{"compound": "V_Si near the interface of SiO2 on the 4H polytype of SiC, (11-20) face", "system": "0.7 Å into the 4H-SiC from interface 2, at a site bonded to 3 C + 1 O", "method": "DFT-HSE06", "remark": "one site in one model; a metastable level; the defect moves or rebonds away from this site; includes a wider rearrangement of the stack; its rebonding leaves an atom further out short of a bond; a broken-symmetry spin state; this method missed its lab check", "vertical 0-to--1 level measured from the valence band maximum of 4H-SiC [eV]": 2.16, "ionic relaxation energy in charge state -1 after a vertical transition from charge state 0 [eV]": 0.48, "vertical -1-to-0 level measured from the valence band maximum of 4H-SiC [eV]": 1.18, "ionic relaxation energy in charge state 0 after a vertical transition from charge state -1 [eV]": 0.50, "mass-weighted atomic displacement on charge capture or emission, ΔQ (0/-1) [amu^½ Å]": 1.3}